Computed values

r2SCAN meta-GGA predicts that Ga4S3Te3 (space group Immm) (at 4 GPa) has a largest S–ligand distance in the first coordination shell of 2.792 Å and a dilatation ΔV/V of -6.042 %.

PBE+D3(BJ) predicts that Mo3VS8 (space group Imm2) (+1% uniaxial strain along [001]) has a largest S–ligand distance in the first coordination shell of 2.406 Å and an average lateral strain of -0.174 %.

PBE+D3(BJ) predicts that MoCrO3S3 (space group Pm) (at 4.5 GPa) has a largest S–ligand distance in the first coordination shell of 2.141 Å and a dilatation ΔV/V of -19.65 %.

DFT (PBEsol) predicts that Mg5HgSTe2Se3 (space group Cm) (+2.4% biaxial strain in the (100) plane) has a largest S–ligand distance in the first coordination shell of 2.545 Å and an out-of-plane strain ε⊥ for the (100) orientation of -2.869 %.

r2SCAN+D3(BJ) predicts that NbW3S8 (space group Pmm2) (+3.6% biaxial strain in the (010) plane) has a largest S–ligand distance in the first coordination shell of 2.491 Å and an out-of-plane strain ε⊥ for the (010) orientation of -1.038 %.

r2SCAN+D3(BJ) gives VMo3Te2S6 (space group Pm) (+0.8% uniaxial strain along [100]) a largest S–ligand distance in the first coordination shell of 2.569 Å and an average lateral strain of -0.238 %.

rev-vdW-DF2 predicts that ordered MoTe1.75S0.25 (space group Cm) (-3% biaxial strain in the (001) plane) has a largest S–ligand distance in the first coordination shell of 2.433 Å and an out-of-plane strain ε⊥ for the (001) orientation of 1.157 %.

rVV10 gives ordered GeS0.5Se0.5 (space group Pmn21) (at 1.5 GPa) a largest S–ligand distance in the first coordination shell of 2.512 Å and a dilatation ΔV/V of -4.498 %.